First-principles data

r2SCAN run on Pr2Ni5B4 in C2/m finished: atomic volume = 12.5 Å3/atom
r²SCAN+rVV10 run on ZnIn6Sb2 in P-62m finished: resistivity × MFP, worst axis = 16.2 ×10⁻¹⁶ Ω m²
r²SCAN+rVV10 run on NpSn2Cl8 in C2/m finished: local magnetic moment on Np = 2.84 μB
r2SCAN run on K2Ag2US4 in C2/m finished: hole effective density of states (Nv) at room temperature = 1.1e+20 cm^-3, splitting between the top valence band and the next same-spin band = 0.37 eV, energy distance to the opposite-spin VBM = 0.80 eV
r2SCAN run on Fe2GaAl in P4/mmm finished: shortest Al–Al distance = 2.62 Å, shortest Fe–Fe distance = 2.62 Å, shortest Ga–Ga distance = 2.62 Å
r2SCAN run on m-Li2ZrO3 finished: effective mass of electrons at an angle of 31° to the normal of the ab plane = 0.53 m_e, conduction-band effective mass along b = 0.67 m_e, me* at 31° from a = 2.5 m_e
r²SCAN+rVV10 run on CeS2Cl2 in C2/m finished: cerium 5d occupation number per atom = 2.0, cerium 4f occupation number per atom = 1.0, Ce 4f-band center vs. VBM (occupied states) = -1.22 eV, sulfur 3p occupation number per atom = 4.1, S 3p-band center vs. VBM (occupied states) = -2.79 eV, chlorine 3p occupation number per atom = 5.3
r²SCAN+rVV10 run on Cs2LiYBr6 in R-3m finished: me* in the ab plane = 1.8 m_e, me* along c = 5.5 m_e
r2SCAN run on Fe3Ni20B6 in Fm-3m finished: mean atoms-in-molecules (AIM) basin volume for Fe = 10.4 Å³, mean atoms-in-molecules (AIM) basin volume for Ni = 10.3 Å³, mean atoms-in-molecules (AIM) basin volume for B = 7.1 Å³
r2SCAN run on WCo3 in I4/mmm finished: saturation magnetization = 0.55 T, DOS spin polarization at EF = -29 %
r2SCAN run on La3Ir2Ge4 in C2/m finished: lanthanum 5d occupation number per atom = 2.0, EF-referenced center of mass of the occupied La 5d partial DOS = -2.47 eV, lanthanum 4f occupation number per atom = 0.2, EF-referenced center of mass of the occupied La 4f partial DOS = -1.62 eV, iridium 5d occupation number per atom = 8.1, EF-referenced center of mass of the occupied Ir 5d partial DOS = -2.55 eV
r2SCAN run on ScPd4Au in Cmmm finished: average Bader charge of Sc = 1.69 e, average Bader charge of Pd = -0.27 e, average Bader charge of Au = -0.60 e
r2SCAN run on B2 ZrRu in Pm-3m finished: N(EF) = 0.23 per eV per atom
r²SCAN+U run on Li2CdMnF6 in R3 finished: spin splitting between the valence band edges = 2.35 eV, opposite-spin conduction band edge above the CBM = 0.28 eV
r²SCAN+U run on Sc2V2O7 in P-1 finished: single-crystal elastic constant C45 = -7.5 GPa, single-crystal elastic constant C46 = -4.4 GPa, single-crystal elastic constant C56 = 0.3 GPa
r2SCAN run on SrCuNpSe4 in P21/m finished: calculated Eg = 0.00 eV